{"compound": "BeSnP2", "space_group": "I-42d", "system": "(110) surface, 7.6 Å film", "method": "DFT (PBEsol)", "electron affinity [eV]": 4.65}
{"compound": "Ti₅Nb₂N₇", "space_group": "C2/m", "system": "neutral Ti vacancy (V_Ti) (site 1 of 3), 42-atom cell, chemical potentials of the pure elements", "method": "PET-OMat-S (machine-learned potential)", "defect formation energy [eV]": 2.34}
{"compound": "YInN₂", "space_group": "P3m1", "method": "DFT (PBEsol)", "density [g/cm³]": 5.848, "mean distance to the nearest neighbour [Å]": 2.188, "lattice constant a [Å]": 3.690, "lattice constant c [Å]": 16.74, "mean distance from In to its 4 nearest neighbours [Å]": 2.192}
{"compound": "TiO2", "space_group": "Pnma", "system": "(010) surface, 3.7 Å film", "method": "DFT (PBE)", "electron affinity [eV]": 4.52, "lab value": "TiO2 (phase not stated): electron affinity = 4.1 eV"}
{"compound": "Ta₅Nb", "space_group": "P2/m", "method": "PET-OMAD-S (machine-learned potential)", "volume [Å³/atom]": 17.7}
{"compound": "Pb₃ZrTi₂O₉", "space_group": "Pmm2", "system": "Cl incorporated on the O sublattice (Cl_O) (site 3 of 6), site fraction 1/18", "method": "DFT (PBEsol)", "remark": "doubtful", "net spin moment of the cell [μB]": 0.004, "largest spin moment on one atom [μB]": 0.001}
{"compound": "Ti₄Co₄SbAs₃", "space_group": "P4̄3m", "method": "DFT (r2SCAN)", "lattice constant a [Å]": 5.643}
{"compound": "Ga3AsBi2", "space_group": "Imm2", "system": "(010) surface, 13.0 Å film", "method": "PET-MAD-S 1.6 (machine-learned potential)", "surface energy [J/m2]": 0.36}
{"compound": "WMo3S8", "space_group": "Imm2", "system": "neutral Mo vacancy (site 2 of 2), 24-atom cell", "method": "DFT (PBE)", "largest spin moment on one atom [μB]": 0.030}
{"compound": "Ge5Si", "space_group": "Imm2", "system": "(100) surface, 8.1 Å film, hydrogen-capped", "method": "PBE0@PBE", "electron affinity [eV]": 2.87}
{"compound": "TaMoCN", "space_group": "P6̄m2", "system": "O incorporated on the N sublattice (O_N), site fraction 1/8", "method": "DFT (r2SCAN)", "density of states within about 0.4 eV of the Fermi level [states/eV per atom]": 0.458}
{"compound": "alpha-SnO", "space_group": "P4/nmm", "system": "In substituting for Sn, 6.25% In", "method": "LAK", "density of states within about 0.4 eV of the Fermi level [states/eV per atom]": 0.080}